DFT results

[rev-vdW-DF2] S2Ta, two-dimensional crystal: density of states N(E) averaged over approximately EF ± 0.2 eV = 0.523 states/eV per atom
[DFT-LDA] NbS2, two-dimensional crystal, bilayer, 180° twist, S above a hollow site: density of states N(E) averaged over approximately EF ± 0.2 eV = 0.817 states/eV per atom, binding energy per unit area between the two layers = 0.347 J/m2